beryllium-doped InAlP<sub>2</sub> (P-4m2) containing 3.4×10²⁰ cm⁻³ of substitutional Be_In (3.12% of that sublattice), ordered alloy, neutral dopants in a periodic supercell, undoped r2SCAN lattice parameters, without SOC by LAK on r²SCAN geometries (remark: the same calculation in HSE06 missed its lab check) -> theoretical Δ(E<sub>C</sub> − E<sub>V</sub>) on doping for the host-like band edges 0.001 eV
amorphous Ga-Zn oxide (Ga:Zn = 5:1), Ga atom (bonded to 4 O at 1.82 to 1.86 Å), defect-free, quenched sample 4 by r²SCAN with semicore states (remark: such values missed their lab check; a learned potential made the glass) -> nuclear quadrupole coupling constant C_Q of ⁷¹Ga -14.8 MHz
reaction Mo(PF3)* → Mo* + PF3* on Mo/Si-terminated tetragonal MoSi2(110) by rev-vdW-DF2 (remark: the saddle has no imaginary mode on a rigid slab) -> stretched Mo-F bond length in the TS geometry (bond breaking) 3.83 Å, transition-state net Bader charge of the adsorbate -0.27 e, ZPE difference between transition state and initial state 0.00 eV
α-cristobalite SiO<sub>2</sub>(101) with a surface Cl concentration of 4.9 × 10¹⁴ atoms/cm², etch step (*O)3SiCl + HF(g) + H2O(g) → (*O)2SiClF + *OH + H2O(g) (HF breaking the Si-O back bond, with H2O as the proton's relay), lateral cell size: 1.63 nm² by HSE06-D3(BJ)//r²SCAN+rVV10 (remark: not checked against measurements; a better way to the gas may need less; the product is barely a minimum) -> desorption energy of the gas-phase product 0.33 eV
uncovered (110) face of tungsten, B atom (in B2H5; bonded to 3 H and B, and to 3 W of the surface) of the adsorbed product of the step B2H6 → H* + B2H5* (B2H6 dissociates at its B-H bond), surface coverage 0.88 nm⁻² by RPBE ΔSCF on r²SCAN+rVV10 geometries (remark: its lab check passed, but had no case like this; the product may have lower forms) -> B 1s binding energy (referenced to the Fermi level, calibrated to one measured line) 190.00 eV
beta-Si<sub>3</sub>N<sub>4</sub>, Os<sub>Si</sub>, charge +1, spin 1/2, about Cs symmetry, nucleus: N with 2 Si at 1.75 Å and 1 Os at 1.96 Å, 1.96 Å from the atom with the most spin by r²SCAN on HSE06 geometries -> ¹⁴N quadrupole coupling constant e²qQ/h -2.84 MHz, atomic spin population (Voronoi partitioning) 0.031 electrons
wurtzite AlN (P63mc), Ga on Al's site next to Li on Al's site, charge +1, spin 3/2, about Cs symmetry, nucleus: Li with 4 N at 2.01 to 2.10 Å, part of the defect, 2.09 Å from the atom with the most spin by DD-PBE0 on HSE06 geometries -> ⁷Li isotropic hyperfine coupling constant -3.44 MHz, dipolar HFCC A<sub>dip</sub> of ⁷Li (A∥ = A<sub>iso</sub> + 2A_dip) -1.06 MHz, ⁷Li quadrupolar coupling constant C<sub>Q</sub> 0.13 MHz, atomic spin population (Voronoi partitioning) 0.125 electrons
reaction Co(acac)2(g) + 2 SiHCl3(g) + 3 H2(g) → CoSi2(s) + 2 CH3CCC(CH3)O(g) + 6 HCl(g) + 2 H2O(g), acac: acetylacetonate by r²SCAN+rVV10//rev-vdW-DF2 (remark: this method missed its lab check, putting depositions too far uphill) -> E<sub>elec</sub>(products) − E<sub>elec</sub>(reactants) 7.68 eV, free energy change of the reaction at 200 °C, 1 bar of each gas 4.19 eV, free energy change of the reaction at 300 °C, 1 bar of each gas 3.48 eV, free energy change of the reaction at 400 °C, 1 bar of each gas 2.77 eV
vapor-phase conversion of TaH<sub>2</sub>Br<sub>3</sub> and BH<sub>3</sub> into TaH<sub>3</sub>Br<sub>2</sub> and BH<sub>2</sub>Br by exchange of ligands by collision-limit rate theory on PW6B95-D3(BJ)//ωB97X-D3(BJ) (remark: not checked against measurements; no saddle was found, and the real rate may be far lower; the pair may be trapped as a complex) -> upper limit to log₁₀ k at 100 °C (high-pressure limit, k in cm³ molecule⁻¹ s⁻¹) -17.8, upper limit to log₁₀ k at 200 °C (high-pressure limit, k in cm³ molecule⁻¹ s⁻¹) -15.6, upper limit to log₁₀ k at 300 °C (high-pressure limit, k in cm³ molecule⁻¹ s⁻¹) -14.2, upper limit to log₁₀ k at 400 °C (high-pressure limit, k in cm³ molecule⁻¹ s⁻¹) -13.2
N<sub>2</sub>H<sub>4</sub>(ads) → NH<sub>2</sub>NH(ads) + H(ads) on Ru(0001) at a CH<sub>2</sub>CHCH<sub>2</sub> precoverage of 2.9 nm⁻², periodic surface cell of 1.02 square nanometres by harmonic transition-state theory on rev-vdW-DF2 (remark: this method missed its lab check on clean surfaces' barriers; any barrier to entering the layer is left out) -> common logarithm of the reaction probability per surface collision from the gas phase at 300 °C, layer blocking not included 0.0
TiAl (P4/mmm), free-standing 0.56 nm diameter [100] nanowire, indices of the four-atom cell, 6 atoms per repeat, as Al3Ti3 by DFT-r2SCAN (remark: magnetic here, unlike the bulk, perhaps spuriously; functionals differ widely on its moments; another spin state competes) -> largest local magnetic moment on any atom 1.24 μB, algebraically smallest magnetic moment on any atom (largest moment defined as positive) -0.09 μB, net magnetic moment per 6-atom cell (sum of atomic moments) 2.51 μB
atomic N adsorbed on Cu(100), with half a layer of Cl in fourfold hollows (c(2×2)), coverage of 0.99 nm⁻² by vdW-DF2 (remark: not checked against measurements) -> binding energy to the surface (negative if bound) -3.07 eV, adsorption energy per half N<sub>2</sub> molecule consumed, free N<sub>2</sub> as reference 2.05 eV